| crystal | case | method | remark | desorption energy of the etch product [eV] |
|---|---|---|---|---|
| α-AlF3 (01-12) surface with one additional AlF3 unit on it | reaction Al(CH3COO)3* → Al(CH3COO)3(g) at the added Al atom (originally bonded to 5 F), 1.92 nm² supercell | rev-vdW-DF2//r²SCAN+rVV10 | not checked against measurements; a state is an ion pair, not a neutral adsorbed molecule; a state may be metastable | 3.74 |
| HfF4(100) with one added HfF4 unit | reaction Hf(Me2amd)3* + F* → HfF(Me2amd)3(g) (Me2amd = N,N'-dimethylacetamidinate) at the added Hf atom (originally bonded to 6 F), 1.52 nm² supercell | r²SCAN+rVV10 | not checked against measurements; a state may be metastable | 3.61 |
| fluorinated rutile SnO2 (110) facet with 9.3 × 10¹⁴ F atoms/cm² | reaction Sn(OiPr)2* + 2 F* → Sn vacancy + SnF2(OiPr)2(g) at a top Sn atom (originally bonded to 5 O and 1 F), 1.29 nm² supercell | r²SCAN+rVV10 | not checked against measurements; a state may be metastable; sensitive to the slab's thickness | 3.90 |
| F-covered monoclinic HfO2(-111), 18.3 F atoms/nm² | reaction Hf(CH3COO)3* + F* → Hf vacancy + HfF(CH3COO)3(g) at a top Hf atom (originally bonded to 6 F; already out on the surface, 6.3 Å from its lattice site), rebuilt surface, 1.31 nm² simulation cell | HSE06-D3(BJ)//r²SCAN+rVV10 | not checked against measurements; includes a rearrangement of the surface; the last uptake includes an O atom's return to its site; the surface has many rebuilt forms, and lower ones may exist; the surface is metastable, as it has a lower form | 4.00 |
| chlorinated m-HfO2(-111) with 9.2 Cl/nm² | reaction Hf(OH)4* → Hf vacancy + Hf(OH)4(g) at a top Hf atom (originally bonded to 4 O and 3 Cl), 1.31 nm² supercell | HSE06-D3(BJ)//r²SCAN+rVV10 | not checked against measurements; a state may be metastable; includes the strain of a crowded layer; may include a rearrangement of the surface | 4.28 |
| bare bixbyite-type Y2O3(111) | reaction YCl3(PEt3)* + 3 H* (on O) → Y vacancy holding 3 H + YCl3(PEt3)(g) at a top Y atom (originally bonded to 5 O), 1.94 nm² supercell | HSE06-D3(BJ)//r²SCAN+rVV10 | not checked against measurements; a state may be metastable | 6.95 |
| (110) CuBr | reaction CuCl* → Cu vacancy + CuCl(g) at a top Cu atom (originally bonded to 3 Br), 1.78 nm² supercell | HSE06-D3(BJ)//r²SCAN+rVV10 | not checked against measurements; the whole slab distorted, so it may not be the real surface | 3.10 |
| Fe(110) + adatom | reaction Fe(CH3COO)2* → Fe(CH3COO)2(g) at the added Fe atom (originally bonded to 4 Fe), 1.44 nm² supercell | r²SCAN+rVV10 | not checked against measurements; a state may be metastable; its electronic state is in doubt | 4.56 |
| Ni(111) + adatom | reaction NiCl2(N2H4)* → NiCl2(N2H4)(g) at the added Ni atom (originally bonded to 3 Ni), 1.30 nm² supercell | RPBE//r²SCAN+rVV10 | not checked against measurements; a state may be metastable | 1.49 |
| amorphous-phase HfF4 | reaction HfH4* → Hf vacancy + HfH4(g) at a top Hf atom (originally bonded to 6 F), 1.39 nm² supercell | RPBE//r²SCAN+rVV10 | not checked against measurements; includes a rearrangement of the surface; one site of one small amorphous model | 2.71 |
| (110) CuCl | reaction Cu(N2H4)2* + Cl* → Cu vacancy + CuCl(N2H4)2(g) at a top Cu atom (originally bonded to 3 Cl), 1.60 nm² supercell | rev-vdW-DF2//r²SCAN+rVV10 | not checked against measurements; the whole slab distorted, so it may not be the real surface | 2.31 |
| (110) CoF2 | reaction Co(hfac)2* → Co vacancy + Co(hfac)2(g) at a top Co atom (originally bonded to 5 F), 1.25 nm² supercell | RPBE//r²SCAN+rVV10 | not checked against measurements; another spin state is close in energy; its electronic state is in doubt | -1.46 |